r2SCAN+rVV10 gives the Ruddlesden–Popper (RP) compound Sr5Ti4O13 ((001) film at +1% biaxial strain, space group Cmc21, the ideal Ruddlesden-Popper cell's axes a ≤ b) (remark: this method missed its lab check; functionals disagree on how polar it is; the cell is polar, so this may be a frozen ferroelectric's response; its symmetry isn't settled; r2SCAN+rVV10 missed a lab check of how strain shifts anatase's soft mode) a frequency of the soft mode polarized along a of 81 1/cm, a soft-mode wavenumber along b of 81 1/cm, a soft-mode frequency (E ∥ c) of 172 1/cm, a soft-mode share of the a-axis lattice permittivity of 0.60, a ratio of the soft-mode dielectric strength to the ionic permittivity along b of 0.60 and a soft-mode fraction of the ionic dielectric constant along c of 0.20.

CCSD(T)//ωB97X-D3(BJ) gives the gas-phase dissociative ionization e⁻ + AsI → As + I⁺ + 2 e⁻ (remark: not checked against measurements) a 0 K thermochemical threshold energy of 12.16 eV.

r2SCAN+rVV10 predicts that a C atom (bonded to 3 H and C) of gaseous (1,3-cyclohexadiene)(methylcyclopentadienyl)iridium (Ir(MeCp)(chd)) (isolated gas-phase molecule) has a bond distance R(C–H) of 1.09 angstrom and a bond length d(C-C) of 1.49 angstrom.

HSE06 on r2SCAN geometries predicts that an In atom (bonded to 5 O; 3.35 Å from the defect) at an O vacancy (charge 0; the missing O was bonded to 2 Ga and 1 Zn; nearest metals Zn at 1.6 Å, Ga at 1.8 Å, Ga at 1.8 Å, Zn at 3.2 Å and In at 3.4 Å) in a-InGaZnO4 (cooling rate 270 K/ps) (remark: such values missed their lab check, which had only other elements; a learned potential made the glass) has a ¹¹⁵In nuclear quadrupole coupling constant (C_Q) of 200 MHz.

DFT (r2SCAN) predicts that the Σ31 (651)[-111] symmetric tilt grain boundary in CsCl-type NiAl (remark: not checked against measurements; a lower structure may exist; may depend on the cell's size) has a work of separation, W_sep of 2.66 J/m^2.

PBE0-D3(BJ) on r2SCAN+rVV10 geometries gives one triplet O2 molecule in amorphous hydrogenated silicon carbonitride (a-SiCN:H) containing 39 at.% hydrogen (Si36N22C28H54 model) (in the limiting constriction of one cell, whose centre lies 1.9 Å from the nearest atom of the undistorted network, shortest contact 2.30 Å for O···H) (remark: not checked against measurements; the glass is a bond-switching model; the search can miss sites where the gas takes an electron or reacts) a bottleneck energy of the easiest permeation path through the glass, relative to the permeant in vacuum of 0.10 eV and an activation energy for diffusion, from the most stable site to the top of the easiest path through the glass of 0.31 eV.

DFT (PBEsol) gives Si on Mo's site in a stack of monoclinic HfO2(010) between Mo(110) electrodes with 5.6 more O per nm² (in the electrode's outer plane at interface 1, at a site bonded to 9 Mo + 2 O, 9.4×10¹³ per cm²) (remark: one site in one model; includes another atom's leaving its site) a Bader partial charge of Si of -0.30 e.

scalar-relativistic ωB97M-V gives an isolated system of one neutral carbon atom and one neutral antimony atom (b = 0 trajectory on the lowest electronic state found, as a function of relative translational energy) (remark: not checked against measurements) a closest-approach distance at 1000 eV of 0.4299 angstrom and a closest-approach distance at 3000 eV of 0.273 angstrom.

PBEsol (partly with r2SCAN force constants) + T-matrix and Boltzmann transport predicts that the point defect N_Ge in diamond-cubic Ge (defect charge -1, concentration 1e20 cm⁻³, carrier-phonon scattering not included) (remark: the same calculation in r2SCAN missed its lab check on dopants that give free carriers; from a small supercell, whose images affect the defect strongly; the host's gap nearly or wholly closes in this functional; the force constants are rough) has a LTC at 300 K with the defect modelled solely by its mass difference ΔM of 44.2 W/(m K) and a lattice thermal conductivity κL at 300 K including only the force-constant perturbation of the defect of 38.2 W/(m K).

r2SCAN+rVV10 predicts that the reaction BH2* → BH* + H* (decomposition of an adsorbed fragment; the group's H moves to a surface Si atom that is three or more bonds from its site, and its B atom bonds to a surface Si atom that is two bonds from its site) at the two atoms of one dimer (Si-BH2 and Si-H) on otherwise adsorbate-free Si(001) 2×1 surface with one C atom in the subsurface directly under the adsorption site (periodic surface cell, 2.36 nm²) (remark: the surface rearranged as it relaxed) has a zero-point correction to the activation barrier of -0.08 eV and a ZPE contribution to the reaction energy ΔE of -0.02 eV.

DFT (r2SCAN) gives Fe on Sc's site in ScAl7N8 [Cm] (an ordered alloy) (remark: this charge state isn't settled) a nearest-neighbour Fe–N distance, charge state +2 of 1.83 angstrom and a Fe dopant offset from the lattice site at q = +2 of 0.02 angstrom.

DD-PBE0 gives substitutional F on the O site in amorphous In-Ga-O (In:Ga = 1:2) (O site originally coordinated by two Ga (1.81, 1.86 Å) and one In (2.06 Å), Fermi level at the CBM, referenced to ½F2 and ½O2) (remark: a learned potential made the glass; not checked against measurements; one site in one model; the ion has left its site, so it's more like an interstitial near a neutral vacancy) a defect formation energy E^f[X^q] for q = -1 of 0.13 eV.

r2SCAN on r2SCAN+rVV10 geometries gives a surface Si atom (bonded to H, 4 Ni and Si; 0.1 Å above the adsorbate-free surface's top heavy atom; one of 2 alike) beside reacted H2Se (split into Se (on Ni and Si) and 2 × H (on Si)) on clean NiSi(010) (Pnma setting, b the shortest axis) (adsorbed at a surface density of 0.89 × 10¹⁴ per cm²) (remark: the thin slab distorts; the surface is metastable, as it has a lower form; other products may be lower) a Q_Bader of Si (ground state) of 0.87 e, an atoms-in-molecules (AIM) charge on Si with the core vacancy present and its charge counted of -0.06 e and a full span of initial-state Si 2p3/2 XPS shifts within the set of like atoms (highest − lowest) of 0.09 eV.

r2SCAN+rVV10//rev-vdW-DF2 gives the reaction Rh(acac)(CO)2* → Rh(CO)2* + acac* on Si-terminated MnP-type RhSi(011) (axes b < a < c) (acac: acetylacetonate) (remark: this method puts whole depositions too far uphill) an energy change of the surface reaction, each species adsorbed on its own of -0.94 eV.

RPBE-D3//r2SCAN+rVV10 predicts that GaEt3 adsorbed on Si(100)-(2×1), with one Cl on each dimer atom (coverage 0.85 per nm², reacted: split into GaC4H10Cl (with Cl from the surface, unbound) and C2H5 (on Si), 1 Ga-C bond opened) (remark: not checked against measurements; other products may be lower) has a ΔE_ads, reactive, from the gas phase (exothermic < 0) of -1.20 eV.

r2SCAN ΔSCF gives the point defect Pd_Zr in baddeleyite (ZrO2) (charge -2, atom: O with 1 Pd at 1.97 Å and 2 Zr at 2.00 to 2.15 Å, 2.0 Å from the defect) (remark: such values missed their lab check) an O 1s core-level shift relative to the same site in the perfect crystal of -0.40 eV, a ΔEB(O 1s) relative to the perfect-crystal O site average of -0.62 eV, an initial-state component of the oxygen 1s XPS chemical shift, referenced to the same crystallographic site in the defect-free host of -0.15 eV and a core-hole screening component of the oxygen 1s XPS chemical shift vs. the same crystallographic site in the defect-free crystal of -0.25 eV.